DFT results

## amorphous In-Zn mixed oxide with a molar In-to-Zn ratio of 5:1, In atom (neighbours O at 2.06, 2.09, 2.13, 2.15 and 2.42 Å; nearest metal In at 3.15 Å; 2.48 Å from the defect) at an O vacancy with one H 3.6 Å away (charge 0; as H on metal; the missing O was bonded to 4 In; the metals nearest to the vacant site are In at 2.0 Å, In at 2.2 Å, In at 2.4 Å, In at 2.5 Å and In at 3.5 Å)
LAK on r²SCAN geometries results
remark: a learned potential made the glass; it may ionize in a larger cell; this form is never the stable one in HSE06
s-orbital spin population in the atom's PAW sphere: 0.005 electrons
p spin population ρp inside the atom's PAW sphere: -0.002 electrons
on-site d spin population (PAW sphere): 0.001 electrons

## amorphous Ga-Zn oxide (Ga:Zn = 1:1), Zn atom (neighbours O at 1.95, 1.95 and 2.04 Å; H at 1.58 Å; nearest metal Ga at 2.71 Å; 1.58 Å from the defect) at an O vacancy holding one H (charge 0; as H on metal; the missing O was bonded to 1 Ga and 3 Zn; nearest metals Zn at 1.8 Å, Ga at 1.9 Å, Zn at 1.9 Å, Zn at 2.0 Å and Zn at 3.7 Å)
r2SCAN results
remark: a learned potential made the glass; it may ionize in a larger cell; this form is never the stable one in HSE06
s-orbital spin population in the atom's PAW sphere: 0.011 electrons
p spin population ρp inside the atom's PAW sphere: 0.012 electrons
on-site d spin population (PAW sphere): 0.005 electrons

## amorphous In-Zn oxide (In:Zn = 1:2), Zn atom (neighbours O at 1.92, 1.93 and 1.95 Å; nearest metal In at 2.86 Å; 1.81 Å from the defect) at an O vacancy with one H 2.4 Å away (charge 0; as H on metal; the missing O was bonded to 2 In and 1 Zn; the metals nearest to the vacant site are In at 1.8 Å, Zn at 1.8 Å, In at 2.4 Å, In at 3.1 Å and Zn at 3.7 Å)
r2SCAN results
remark: a learned potential made the glass; this form is never the stable one in HSE06
s-orbital spin population in the atom's PAW sphere: 0.022 electrons
p spin population ρp inside the atom's PAW sphere: 0.043 electrons
on-site d spin population (PAW sphere): 0.016 electrons

## a-InGaZnO (In:Ga:Zn = 5:1:3), In atom (neighbours O at 2.02, 2.09, 2.24 and 2.28 Å; nearest metal Zn at 3.17 Å; 1.91 Å from the defect) at an O vacancy with one H 2.3 Å away (charge 0; as H on metal; the missing O was bonded to 3 In and 1 Zn; the metals nearest to the vacant site are In at 1.9 Å, In at 2.0 Å, In at 2.7 Å, Zn at 2.7 Å and In at 3.4 Å)
HSE06 on r²SCAN geometries results
remark: a learned potential made the glass; the structure isn't a minimum in HSE06; this form is never the stable one in HSE06
s-orbital spin population in the atom's PAW sphere: 0.048 electrons
p spin population ρp inside the atom's PAW sphere: 0.051 electrons
on-site d spin population (PAW sphere): 0.015 electrons